{"compound": "NaH₂PO₄·2H₂O", "space_group": "P2₁2₁2₁", "method": "r2SCAN", "static dielectric constant": 5.1}
{"compound": "AgMn(PO₄)₂", "space_group": "C2/m", "method": "r2SCAN+U and HSE06", "static dielectric constant": 10.0}
{"compound": "Na₂TiO₃", "space_group": "C2/c", "method": "r2SCAN", "static dielectric constant": 9.5}
{"compound": "Sr3Ga2P4", "space_group": "C2/c", "method": "r2SCAN", "static dielectric constant": 16.4}
{"compound": "Rb₃Au₃Sb₂", "space_group": "R3̄m", "method": "r2SCAN and r2SCAN+rVV10", "static dielectric constant": 13.5}
{"compound": "Y₂O₂(CN₂)", "space_group": "P6₃/mmc", "method": "r2SCAN", "static dielectric constant": 10.9}
{"compound": "K2Pb3(CO3)3F2", "space_group": "P63/mmc", "method": "r2SCAN and r2SCAN+rVV10", "static dielectric constant": 24.8}
{"compound": "Ba₂SiS₄", "space_group": "Pnma", "method": "r2SCAN and r2SCAN+rVV10", "static dielectric constant": 14.7}